Compound & Symmetry & Method & Density of states within about 0.4 eV of the Fermi level [states/eV per atom] & Highest zone-centre vibration of the computed cell [cm⁻¹] \\
\hline
tetragonal Pd2CuV & #123 & DFT-PBEsol & 0.854 & 266.1 \\